First-principles data

Within HISS, interstitial O in non-crystalline In-Zn oxide of metal ratio In:Zn = 5:1 (at a site where it relaxes in charge state 0 to a peroxide ion, with O–In bonds of 2.12 and 2.19 Å on one O and 2.18 and 2.42 Å on the other) (remark: a learned potential made the glass; not checked against measurements, and a related check on crystals missed; one site in one model) is found to have an E_CBM - E(2-/0) of 0.70 eV. Within r2SCAN, a substitutional nitrogen impurity (N_O) in an amorphous oxide of In and Ga in the atomic ratio 1:5 (at the position of a host O atom formerly bound to Ga (1.84 Å), Ga (1.91 Å) and Ga (1.95 Å)) (remark: a learned potential made the glass; not checked against measurements, and a related check on crystals missed; the RPA puts such levels lower in energy; one site in one model) is found to have an E_CBM - E(-/+) of 1.19 eV. interstitial H in non-crystalline In-Sn oxide of metal ratio In:Sn = 5:1 (S2 (155-atom structural model)) was studied in DD-PBE0 (remark: a learned potential made the glass; not checked against measurements; corrected for the glass's own relaxation), where its charge transition level ε(+1/-1) below the CBM using the lowest-energy site of each charge state (-1 state restricted to the hydride) equals -1.11 eV and its (+1/-1) charge transition level below the conduction band minimum, between the most stable site of each charge state equals -0.78 eV. Within HSE06, a substitutional fluorine impurity (F_O) in an amorphous oxide of Ga and Zn in the atomic ratio 2:1 (at the position of a host O atom formerly bound to Ga (1.89 Å), Ga (1.93 Å) and Ga (1.96 Å)) (remark: a learned potential made the glass; not checked against measurements; one site in one model; one of its charges may have a lower form; includes a lasting rearrangement of the glass) is found to have an E_CBM - E(-/+) of -0.05 eV. O interstitial in 1:1:2 (In:Ga:Zn) amorphous In-Ga-Zn oxide (site hosting a peroxide anion at net defect charge 0, cation–O distances 1.93 Å (Ga) and 2.04 Å (Zn) for one atom, 1.89 Å (Ga) and 1.97 Å (Zn) for the other) was studied in HISS (remark: a learned potential made the glass; not checked against measurements, and a related check on crystals missed; a single hole may be bound too weakly; one site in one model; includes a lasting rearrangement of the glass), where its E_CBM - E(-/0) equals 1.34 eV and its E(-/0) - E_VBM equals 2.00 eV. Within DD-RSH-CAM, Pt on Mo's site in 2H-MoS2 (space group P63/mmc) (remark: spin-orbit coupling matters here, and is left out; less sure for a partly filled d or f shell; a charge may not be stable) is found to have an E_CBM - E(2-/-) of 0.02 eV. Within r2SCAN, an interstitial H atom in amorphous InGaSnZnO of composition In:Ga:Sn:Zn = 2:1:1:2 (averaged over sites) (remark: a learned potential made the glass; not checked against measurements; the RPA puts such levels lower in energy) is found to have a thermodynamic transition level (+1/-1) below E_C (only the hydride considered at q = -1) of -1.23 eV. an O vacancy holding one H in amorphous In-Sn-Zn oxide (In:Sn:Zn = 1:1:1) (mean over sites) was studied in HISS (remark: a learned potential made the glass; not checked against measurements; some of its traps are shallow in r2SCAN, and may ionise in a larger cell; at some sites another trap is over 1 eV lower), where its E_CBM - E(-/+) equals -0.59 eV and its E_CBM − ε(+1/-1), with any energy-lowering hop made in each charge state equals -0.69 eV. Within HISS, interstitial O in non-crystalline Ga-Zn oxide of metal ratio Ga:Zn = 5:1 (averaged over sites) (remark: a learned potential made the glass; not checked against measurements, and a related check on crystals missed) is found to have an E_CBM - E(2-/0) of 2.12 eV and an E(2-/0) - E_VBM of 2.27 eV. O at an interstitial site in low-density amorphous InGaZnO₄, ρ = 5.53 g cm⁻³ (averaged over sites) was studied in HSE06 (relaxed in HSE06) (remark: a learned potential made the glass; not checked against measurements, and a related check on crystals missed), where its E_CBM - E(-/0) equals 1.00 eV. an O vacancy in amorphous In-Si-Zn oxide (In:Si:Zn = 3:1:2) (mean over sites) was studied in HSE06 (relaxed in HSE06) (remark: a learned potential made the glass; not checked against measurements; the RPA puts such levels lower in energy; leaves out sites that trap nothing, so probably too deep for the whole film; some of its traps are shallow in r2SCAN, and may ionise in a larger cell), where its E_CBM - E(0/2+) equals -0.19 eV, its E_CBM − ε(+2/0), with any energy-lowering hop made in each charge state equals -0.22 eV and its ε(+2/0) below the CBM, with both charge states at the same site equals 0.04 eV. Bi replacing B next to a vacant N site in a free-standing h-BN monolayer was studied in rev-vdW-DF2 (remark: the conduction band edge is a weakly bound state; such values missed their lab check), where its E_CBM - E(0/+) equals 3.33 eV and its E_CBM - E(-/0) equals 1.38 eV. A gadolinium substitutional on hafnium in hafnium oxide (HfO₂) (space group Pca2₁, no. 29) was studied in DD-RSH-CAM (remark: this method missed its lab check; 4f levels left out), where its E_CBM - E(-/+) equals 5.73 eV. Within HSE06 (relaxed in HSE06), a single H trapped at an O vacancy in amorphous In–Nb–O with an In:Nb cation ratio of 5:1 (averaged over sites) (remark: a learned potential made the glass; not checked against measurements; the RPA puts such levels lower in energy; single trapped electrons weren't searched, and may be lower in hybrids; some of its traps are shallow in r2SCAN, and may ionise in a larger cell) is found to have an E_CBM - E(-/+) of -0.67 eV and an E_CBM − ε(+1/-1), with any energy-lowering hop made in each charge state of -0.90 eV.